Calculated properties

ZB InP, P monovacancy adjacent to substitutional Sn on the In site, charge +2, atom: In with 3 P at 2.50 to 2.51 Å, 2.9 Å from the defect by PBEsol ΔSCF on r2SCAN geometries (remark: such values missed their lab check, which had only other elements; one k-point can split like atoms by about 0.3 eV) => In 3d binding energy shift with respect to the pristine bulk 0.85 eV